DFT results

PBE gives a thin (100)-oriented layer of TiSi (about 7 Å thick, with Hf for the outermost Ti) a density of states within about 0.2 eV of the Fermi level of 0.506 states/eV per atom. r²SCAN predicts that the (11-20) Mo2N surface (space group R-3m) (7.3 Å film) has a density of states within about 0.2 eV of the Fermi level of 0.807 states/eV per atom.